Calculated properties

Formula  Space group  Case  Functional  Remark  Result
lead iron tantalate (Pb₂FeTaO₆)  P4/mmm  -3.6% biaxial strain in the (110) plane, other dimensions held  DFT-PBEsol  not the ground state; doubtful  reflectance R at λ = 589 nm 20.98 %; n(589 nm) 2.472; extinction coefficient κ (λ = 589 nm) 0.677; n(193 nm) 2.158; extinction coefficient κ (λ = 193 nm) 1.869
C6H16Al2Cl4N2  P-1  -  rVV10  without LO-TO splitting  highest optical phonon frequency at Γ 3046 cm⁻¹
intermetallic Sc₅Ag₄Al  P4/mmm  -  r²SCAN+D3(BJ)  -  volume 19.4 Å³ per atom
ordered La₃In₀.₅Ga₀.₅  P6̄m2  at 1 GPa  DFT-r2SCAN  -  volume 30.7 Å³ per atom
In2Ge2O7  P43212  -  DFT-PBEsol  -  static dielectric constant 13.8
PtCu5  P4/mmm  -  BEEF-vdW  -  electronic DOS in a window of about ±0.2 eV centered on the Fermi energy 0.343 states/eV per atom
BaAgPTe₄  I4̄  -  MGGAC  -  reflectance R at λ = 589 nm 17.93 %; n(589 nm) 2.417; extinction coefficient κ (λ = 589 nm) 0.324; n(193 nm) 1.848; extinction coefficient κ (λ = 193 nm) 1.430
FeNiAs (iron nickel arsenide)  P6̄2m  -  DFT-PBEsol  -  mass per unit volume 8.800 g cm⁻³; nearest-neighbor distance averaged over all atoms 2.313 Å; cell parameter a 5.955 Å; c-axis lattice parameter 3.492 Å; average nearest-neighbor distance at the 12-coordinate Ni site 2.559 Å
TiP-type HfAs  -  +3% biaxial strain in the (0001) plane  DFT (LDA)  -  electronic DOS in a window of about ±0.2 eV centered on the Fermi energy 0.311 states/eV per atom; E(ε) − E(0) 18.64 meV atom⁻¹; average in-plane normal stress (+ tensile, − compressive) 5.309 GPa
ordered In₀.₅Al₀.₅Sb₀.₅As₀.₅  Pmm2  -  PET-OMat-S (machine-learned potential)  -  volume 29.6 Å³ per atom
Pd₃Ge (palladium germanide)  Pmmn  -  DFT-r2SCAN  -  heat of formation -0.32 eV atom⁻¹
palladium(II) selenide (PdSe)  P6₃mc  -  PET-OMat-S (machine-learned potential)  doubtful: it includes the strain energy of another functional's geometry  E − E(R3̄m) 101.1 meV atom⁻¹